crystal; symmetry; system; functional; remark; result
amorphous InGaZnO_x (In/Ga/Zn molar ratio 2/1/1); -; "O atom (neighbours Zn at 2.03 Å (which has 5 O), In at 2.08 Å (6 O), Zn at 2.08 Å (4 O), In at 2.10 Å (4 O); 3.17 Å from the defect) at an O vacancy holding one H (charge -1; as H on metal; the missing O was bonded to 1 In, 1 Ga and 1 Zn; nearest metals Ga at 1.5 Å, In at 1.9 Å, Zn at 2.4 Å, Ga at 3.4 Å and Ga at 3.6 Å)"; LAK on r²SCAN geometries; "such values missed their lab check; a learned potential made the glass; it may ionize in a larger cell; metals trap two of the electrons, and in HSE06 such forms are almost never as stable as charge +1; the sign means little, as η is near 1"; "NQCC C_Q for ¹⁷O -2.46 MHz; quadrupole asymmetry parameter η 0.81"
rutile (TiO2); -; vanadium dopant on a Ti site, charge state -1, spin S = 1, roughly D2h local symmetry; DD-PBE0 on HSE06 geometries; -; "total oxygen spin population 0.08 electrons; total titanium spin population 0.17 electrons; total vanadium spin population 1.75 electrons"
zinc-blende GaAs; -; N dopant on an As site complexed with an O dopant on an As site (NAs–OAs), charge +1, Cs symmetry, local vibrational mode: the highest of 6, mainly a stretch of Ga-N; HSE06 at r²SCAN's lattice; -; ω_harm (64-site cell, 1 k-point) 527 cm-1
diamond(100)-(2×1) surface whose dimer atoms each carry one F; -; etch step (*C)2(*CF)CF + F(g) → (*C)(*CF)CF2 + *C• (F• breaking the C-C back bond), surface unit cell of 1.01 nm²; transition-state theory on r²SCAN+rVV10; "this method missed its lab check on barriers; semilocal DFT tends to lower or remove radicals' barriers"; "log10(rate/s⁻¹) per free site, from the gas at 1 Torr and 25 °C -39.7; log10(rate/s⁻¹) per free site, from the gas at 1 Torr and 250 °C -21.2; log10(rate/s⁻¹) per free site, from the gas at 1 Torr and 600 °C -11.2; log10(k/s⁻¹) from the adsorbed state at 25 °C -33.6"
ZrSiO4; I41/amd; F on O's site next to a vacancy of O, charge -1, atom: Zr with 6 O at 2.12 to 2.30 Å and 1 F at 2.28 Å, 2.3 Å from the defect; PBEsol ΔSCF on r²SCAN geometries; "such values missed their lab check, which had only other elements; less sure, as charge may have moved towards the hole"; Zr 3d core-level binding energy shift from the defect-free crystal -1.39 eV
otherwise hydrogen-terminated Si(110) surface; -; band of the Si-H stretch of SiH bonded to Ge and two Si (one mode per cell) at the reacting site after the step B2H6(g) → BH3* + BH3(g) (at two bonded surface atoms (bare Ge and bare Ge)), 1.3 nm² supercell; rev-vdW-DF2; the product may have lower forms; average bond length for the stretching mode 1.508 angstrom
beta-Ga2O3; No. 12; Ti dopant on a Ga site complexed with a Zn dopant on a Ga site (TiGa–ZnGa), lowest formation energy configuration for each q; HSE06; "the supercell may bias an open shell's anisotropy; not checked against measurements"; "biaxial strain coefficient of the formation energy ((001) plane, tensile strain positive) in charge state -1, Fermi energy at the valence-band maximum -105 meV/%; first derivative of the defect formation energy with respect to tensile strain, [100] uniaxial stress, q = -1, Fermi level pinned at the top of the valence band -19 meV/%"
amorphous Si40O70 (SiOₓ, x = 1.75); -; reaction Si-Si + HBr → Si-Br + H-Si of one molecule with one Si-Si bond, at a 2.32 Å bond chosen as representative, where the Si under attack is bound to 3 O and 1 Si and the departing Si to 2 O and 2 Si, the latter's back bonds at 106°, 106° and 117° to the bond; r²SCAN+rVV10; "the glass is a bond-switching model; other bonds change too"; "ΔZPE‡ relative to the separated gas molecule and glass host 0.03 eV; ZPE correction to ΔE_rxn (relative to the separated gas molecule and glass) 0.10 eV"
reaction AlI3* → AlI2* + I* on Al-terminated Al3Ta(110) precovered with 3.6 N(CH3)2 per nm²; -; 1.4 nm² surface supercell; harmonic transition-state theory on rev-vdW-DF2; "this method missed its lab check on clean surfaces' barriers; the layer rearranges into a higher form than its reference, and a lower one may exist; no saddle, and the path may rise further; may be too fast, as any rise to the separated fragments isn't counted"; base-10 logarithm of the reaction probability per incident gas molecule at 300 °C, if not blocked by the layer -0.7
orthorhombic Si2CN4; No. 41; Pb dopant on a C site (PbC); DD-RSH-CAM; "spin-orbit coupling matters here, and is left out; a lower state may be missing; a charge may not be stable; the carriers may be the host's own"; "charge-state transition level (-3/-4) referenced to the VBM 6.84 eV; charge-state transition level (-3/-4) under the CBM 0.62 eV"
a free-standing (111) film of 6 cation layers cut from cubic (fluorite, Fm-3m) CeO2; -; 1×2 cell, bare, doped with 2 La for Ce and 1 O vacancy per 102 Å² cell, dopants in the second cation layer; one-shot HSE06 on r²SCAN+rVV10 orbitals and geometries; not checked against measurements; solution energy (taking up hexagonal La2O3 and giving off fluorite CeO2) -0.140 eV per La
aqueous cleavage of the Si-H bond of SiH(CH3)2-H (a cluster model of hydrogen-rich SiC or SiCO) by water; -; model with 3 extra explicit waters, reacting directly in pure water without forming an adduct; DLPNO-CCSD(T)/CBS//B3LYP-D4 plus ωB97M-V/SMD solvation; "this method missed its lab check; the change with temperature is unreliable"; "lg(k/s⁻¹) per bond from Eyring theory in pure H2O at 80 °C -12.8; lg(k/s⁻¹) per bond from Eyring theory in pure H2O at 160 °C -9.6"